{"compound": "4L MoSe2 with the stacking sequence AbA/BcB/CaC/AcA", "system": "stacking written from the bottom layer up, anion sites capitalized", "method": "optB86b-vdW", "remark": "not checked against measurements", "calculated bandgap energy [eV]": 0.96}
{"compound": "isolated neutral Tc–Tc diatomic system", "system": "lowest electronic state found, relative to the separated-atom limit", "method": "scalar-relativistic LDA", "remark": "not checked against measurements", "interaction energy at a separation of 1.3 Å [eV]": 30.14, "interaction energy at a separation of 1.4 Å [eV]": 13.71, "interaction energy at a separation of 1.5 Å [eV]": 3.876, "interaction energy at a separation of 1.6 Å [eV]": -1.762, "interaction energy at a separation of 1.8 Å [eV]": -6.186, "interaction energy at a separation of 2 Å [eV]": -6.448}
{"compound": "2H-WSe2", "space_group": "P63/mmc, hexagonal", "system": "O-for-Se substitution (O(Se))", "method": "HSE06", "sole stable charge state [e]": 0.00}
{"compound": "L12 Cu3Au", "space_group": "Pm-3m", "method": "r2SCAN", "remark": "not checked against measurements", "contribution of closed hole sheets to the total Fermi surface area [%]": 48, "area fraction of open FS sheets [%]": 44, "contribution of closed electron sheets to the total Fermi surface area [%]": 8}